DFT results

At the r2SCAN meta-GGA level, hexagonal ZrNi6Zn (space group P-6m2) shows an E_f of -0.20 eV/atom.
According to r2SCAN meta-GGA, orthorhombic AgCuHgSnSe4 (space group Aem2) has an E_f of -0.25 eV/atom.
At the SevenNet-l3i5 (machine-learned potential) level, monoclinic Pb2HgSnTe4 (space group P2/m) shows an E_f of -0.28 eV/atom.
According to DFT-LDA, hexagonal Cu6Pd2BiSb (space group P-6m2) has an E_f of 0.24 eV/atom.
According to MACE-MPA-0 (machine-learned potential), Sn3Ge2Si (space group P3m1) has an E_f of 0.11 eV/atom.
According to DFT-LDA, trigonal TaWS2Te2 (space group P3m1) (remark: doubtful: it includes the strain energy of another functional's geometry) has an E_f of -0.59 eV/atom.
At the MS-PBEl level, monoclinic C10H8N2 (space group P2_1/c) (remark: doubtful: it includes the strain energy of another functional's geometry) shows an E_f of 0.11 eV/atom.
According to optPBE-vdW, monoclinic Ag3AuZn (space group C2/c) (remark: doubtful: it includes the strain energy of another functional's geometry) has an E_f of -0.05 eV/atom.
At the GGA-PBEsol level, monoclinic RhNi2Pt2 (space group C2/m) shows an E_f of -0.03 eV/atom.
At the SevenNet-0 (machine-learned potential) level, Y2AlBN4 (space group P-6m2) shows an E_f of -0.57 eV/atom.
At the HSE06 hybrid DFT level, monoclinic Co4PdNi (space group Cm) (remark: doubtful: it includes the strain energy of another functional's geometry) shows an E_f of -0.09 eV/atom.
According to SevenNet-l3i5 (machine-learned potential), rhombohedral La2ScTe (space group R-3m) has an E_f of -0.57 eV/atom.
According to r²SCAN+D3(BJ), rhombohedral Al7P5Sb2 (space group R3m) (remark: doubtful: it includes the strain energy of another functional's geometry) has an E_f of -0.50 eV/atom.
At the HSE06 hybrid DFT level, orthorhombic Au3GeS4 (space group Pmn2_1) (remark: doubtful: it includes the strain energy of another functional's geometry) shows an E_f of 0.01 eV/atom.
According to MACE-MPA-0 (machine-learned potential), tetragonal YbCuIn5 (space group P4/mmm) has an E_f of -0.22 eV/atom.
According to TPSS, tetragonal Mg5S4Te (space group I-4) (remark: doubtful: it includes the strain energy of another functional's geometry) has an E_f of -1.36 eV/atom.